optPBE-vdW gives Mg4Pd3Cu [Fmmm, orthorhombic] a density of states within about 0.4 eV of the Fermi energy of 0.348 states/eV per atom.
HSE gives Ag3AlGa2S6 [P31c, trigonal] (uniaxially strained by +0.8% along [11-20]) a calculated band gap E_g of 2.1 eV.